Computed values

Within RPBE, a PtNiGe₃(0001) slab (P3̄m1, no. 164) is found to have an adsorption energy of H by RPBE of 0.02 eV.
The (0001) surface plane of xifengite (Fe₅Si₃) (slab: large) was studied in RPBE, where its adsorption energy of H by RPBE equals -0.48 eV.